First-principles data

According to HSE06 hybrid DFT, InPd3 [Fmmm] has a DOS near EF (about ±0.4 eV) of 0.286 states/eV per atom.
At the r2SCAN+SOC level, the C6NbZr5 (010) surface [C2/m] (t_film = 9.8 Å) shows a DOS near EF (about ±0.2 eV) of 0.307 states/eV per atom.
At the SevenNet-l3i5 (machine-learned potential) level, the (10-10) surface of Sc3Pt2Ag3 [P-62m] (6.3 Å film) shows a surface energy of 1.39 J/m2.
According to HSE06 hybrid DFT, zinc replacing silicon (4-fold site) in La2Rh4Si3Ti [C222] (1 out of 9) has a ΔE_sub of 1.44 eV.
At the mBEEF level, A15 Nb3Si [Pm-3n] shows a DOS near EF (about ±0.4 eV) of 1.039 states/eV per atom.
According to HSE06 hybrid DFT, Nb3C2 [C2/m] has a DOS near EF (about ±0.4 eV) of 0.318 states/eV per atom.
According to vdW-DF2, MoNi3Pt3 [P6_3/m] (remark: doubtful: it includes the strain energy of another functional's geometry) has a formation energy from the elements of 0.01 eV per atom.
According to DFT (PBEsol), a neutral calcium vacancy in Ca2O3V [Immm] (36-site supercell, all Δμ = 0 relative to the elemental phases) has a formation energy E_f of 2.52 eV.
According to DFT (PBEsol), LaIrCoP2 [I-4m2] has a c33 of 149.6 GPa, a c44 of 34.27 GPa and a Poisson's ratio (Voigt–Reuss–Hill average) of 0.326.
At the BEEF-vdW level, selenium replacing mercury in Cu2HgSnTe4 [I-42m] (1 out of 4) (remark: doubtful: it includes the strain energy of another functional's geometry) shows a ΔE_sub of 1.15 eV.
At the HSE06 hybrid DFT level, a neutral C interstitial in SrIr2GaSn [P4/nmm] (30-atom cell) shows a DOS near EF (about ±0.4 eV) of 0.363 states/eV per atom.
According to HSE06 hybrid DFT, Co2Cr2Ni3Pt [Fmmm] (remark: doubtful: the cell isn't fully relaxed) has a DOS near EF (about ±0.4 eV) of 0.374 states/eV per atom, a spin polarization ratio near the Fermi energy of 5.84 % and a highest spin magnetic moment among all atomic sites of 3.613 Bohr magnetons.